Calculated properties

Calculations on the Pd_Ga^{0} defect in Ga2Pd9Ta [P4/mmm] (48 atoms per supercell, pure elements as reference) with PET-OMAD-S (machine-learned potential) yield a formation enthalpy of 2.1 eV. As measured, Pt0.3Ni0.7 (alloy, Fm-3m) has a formation enthalpy of -7.811 kJ/mol (298 K, solid solution, from solid Pt and Ni). Calculations on Ni7Pt3 [C2/m] with PET-OMat-S (machine-learned potential) yield a heat of formation of -0.1 eV atom⁻¹. With GAM, we obtain for the In_Zn defect in a sheet of ZnSnS2 (site fraction 1/8) a computed largest spacing between adjacent energy levels near the Fermi level of 0.907 eV and a computed energy of the lowest unoccupied state relative to the highest occupied state of 0.277 eV. With PBEsol+DMFT, we obtain for T′-lanthanum cuprate [I4/mmm] a largest long-lived d-shell local moment in the paramagnetic state of 0.154 Bohr magnetons and a maximum instantaneous local moment of a d shell of 0.729 Bohr magnetons. Calculations on CdRb2Cl2Br2(100) surface [I4/mmm] (10.4 Å thick) with BEEF-vdW yield a VBM depth below vacuum of 6.3 eV. Calculations on MoCs2OF5 [I4mm] with r²SCAN yield a heat of formation of -2.9 eV atom⁻¹. Calculations on a neutral Ta interstitial in HfTa2SnSe8 [P2/m] (36-atom cell) with HISS yield a density of electronic states g(E) within roughly 0.4 eV on either side of the Fermi level of 0.188 states/eV per atom. With r²SCAN, we obtain for the V_H^{0} defect in a sheet of H3OBr (cell size N_atoms = 35) (remark: doubtful) a conduction band minimum below the vacuum level of 6.5 eV. With HSE06, we obtain for YLuSi2 [Pm] an aggregate shear-wave velocity VS of 3.401 km/s and a θD from elastic constants of 406.1 K. Calculations on a two-dimensional structure of PtSn2S6 [C2/m] (2L) with rev-vdW-DF2 yield a hole eff. mass (directional harmonic avg.) of 0.502 m0. With HSE06, we obtain for the Ge_Si defect (site 1 of 2) in Ti2NbSi2C5 [P3m1] (site fraction 1/8) a density of electronic states g(E) within roughly 0.4 eV on either side of the Fermi level of 0.252 states/eV per atom. Calculations on a neutral N vacancy (site 2 of 3) in In8N3P2As3 [Pm] (32-atom cell, from the pure elements) with r²SCAN yield a formation enthalpy of 0.4 eV.